## bare Al(111), ordered monolayer of the sulfonic acid C10H5F17O3S (R-SO3H → RSO3* + ½ H2, R = 1H,1H,2H,2H-perfluorodecyl)
BEEF-vdW on rev-vdW-DF2 geometries results
remark: this kind of calculation missed its lab check
SAM packing density with the lowest energy per adsorbate (2.42 vs 2.9 vs 3.63): 3.63 molecules/nm²

## bare Ni(111) substrate, ordered monolayer of the thiol C12H23F3S (R-SH → RS* + ½ H2, R = 12,12,12-trifluorododecyl)
BEEF-vdW on rev-vdW-DF2 geometries results
remark: this kind of calculation missed its lab check
SAM packing density with the lowest energy per adsorbate (3.21 vs 3.85 vs 4.81): 3.21 molecules/nm²

## bare tetragonal SrTiO3(001), SrO-ended, ordered monolayer of the phosphonic acid C10H6F17O3P (R-PO(OH)2 → RPO3H* + H*, R = 1H,1H,2H,2H-perfluorodecyl, H* on a surface anion)
rev-vdW-DF2 results
remark: this kind of calculation missed its lab check; at one density or more, protons moved, so the layer isn't quite the equation's product; at one density or more, includes a rearrangement of the surface
SAM packing density with the lowest energy per adsorbate (1.65 vs 2.2 vs 3.3): 2.20 molecules/nm²

## pristine AlN(10-10), ordered monolayer of the carboxylic acid C7H6O2 (R-COOH → RCOO* + H*, R = phenyl, H* on a surface anion)
BEEF-vdW on rev-vdW-DF2 geometries results
remark: this kind of calculation missed its lab check
SAM packing density with the lowest energy per adsorbate (2.59 vs 3.24 vs 4.32): 3.24 molecules/nm²